Computed values

Task: estimate the r2SCAN+U result for double perovskite Sr2CoTeO6.
Answer: total magnetic moment per atom 0.00 μ_B/atom

Q: What does DFT (r2SCAN) give for Ti2Ta2Nb3 in #12?
A: The elastic constant C11 is 206 GPa, the elastic constant C12 is 133 GPa, the elastic constant C13 is 136 GPa, the elastic constant C22 is 221 GPa, the elastic constant C23 is 119 GPa and the elastic constant C33 is 210 GPa.

Q: What does DFT (r2SCAN) give for YbRu2Al10 in Cmcm?
A: The CIELAB lightness L* is 80, the CIE 1976 a* coordinate is -1, the b* (CIELAB color) is 0.00 and the C* is 1.

Q: What does DFT (r2SCAN) give for Y2Cu4GaSi3 in P-4m2?
A: The Fermi-level DOS projected onto Y 4d orbitals (per eV per Y atom) is 0.47, the Fermi-level DOS projected onto Cu 3d orbitals (per eV per Cu atom) is 0.10, the Fermi-level DOS projected onto Ga 4s orbitals (per eV per Ga atom) is 0.041, the Fermi-level DOS projected onto Ga 4p orbitals (per eV per Ga atom) is 0.23 and the Fermi-level DOS projected onto Si 3p orbitals (per eV per Si atom) is 0.31.

Q: What does DFT (r2SCAN) give for Bi2AuO5 in #130?
A: The C_abs/V of a small sphere in water (400–700 nm) is 6.8 μm²/μm³ and the C_abs/V of a small sphere in water (700–1350 nm) is 7.8 μm²/μm³.

Q: What does DFT (r2SCAN) give for La2ScIn in #11?
A: The number of 5s electrons per indium atom in filled states is 1.2, the occupied In 5s band center relative to the Fermi level is -5.49 eV, the number of 5p electrons per indium atom in filled states is 2.3 and the occupied In 5p band center relative to the Fermi level is -1.53 eV.

Q: What does r2SCAN+U give for Rb2AgCoO4 in Amm2?
A: The average partial charge on rubidium by Bader partitioning is 0.86 e, the average partial charge on silver by Bader partitioning is 1.08 e, the average partial charge on cobalt by Bader partitioning is 1.41 e and the average partial charge on oxygen by Bader partitioning is -1.05 e.

Q: What does DFT (r2SCAN) give for CaCuZn2 in #63?
A: The dNN(Cu–Zn) is 2.49 Å and the dNN(Ca–Cu) is 2.85 Å.